Calculated properties

Q: What does harmonic transition-state theory on optB88-vdW//rev-vdW-DF2 give for the reaction SiH3N(CH3)2* → N(CH3)2* + SiH3* on Si-terminated NbSi2(10-12) precovered with 5.2 I per nm² (1.53 nm² cell) (remark: the same calculation in rev-vdW-DF2 missed its lab check on clean surfaces' barriers; the layer rearranges into a higher form than its reference, and a lower one may exist; may be too fast, as any rise to the separated fragments isn't counted; further bonds break past the saddle)?
A: The log10 of the reactive sticking coefficient at 300 °C, neglecting site blocking by the layer is -13.9.

Task: estimate the harmonic transition-state theory on r²SCAN+rVV10//rev-vdW-DF2 result for dissociation of adsorbed Si3H8 into adsorbed SiH3SiHSiH3 and adsorbed H on Ni-terminated δ-Ni2Si(100), axes ordered b < a < c, at a PF3 precoverage of 2.9 nm⁻² (simulation cell of 1.05 nm² in the surface plane) (remark: the same calculation in rev-vdW-DF2 missed its lab check on clean surfaces' barriers; the layer rearranges into a higher form than its reference, and a lower one may exist).
Answer: log10 of the reactive sticking coefficient at 300 °C, neglecting site blocking by the layer 0.0

Task: estimate the harmonic transition-state theory on r²SCAN+rVV10//rev-vdW-DF2 result for the N2H4* → 2 NH2* step on the Ir(211) surface at an EtCp precoverage of 1.6 per nm² (simulation cell of 1.82 nm² in the surface plane) (remark: the same calculation in rev-vdW-DF2 missed its lab check on clean surfaces' barriers; any barrier to entering the layer is left out).
Answer: log10 of the reactive sticking coefficient at 300 °C, neglecting site blocking by the layer 0.0

Q: What does harmonic transition-state theory on RPBE//rev-vdW-DF2 give for H loss from Si2H6* to give SiH3SiH2* and H* on the Si-terminated (110) facet of Mo3Si already carrying 17.7 F adatoms per nm² (simulation cell of 1.35 nm² in the surface plane) (remark: the surface itself rearranges; the layer rearranges into a higher form than its reference, and a lower one may exist)?
A: The log10 of the reactive sticking coefficient at 300 °C, neglecting site blocking by the layer is -35.1.